Simulation summary

Calculations on monoclinic RbZrCl5 [C2/m, No. 12] with r2SCAN+rVV10 yield an energy of formation of -2.24 eV/atom.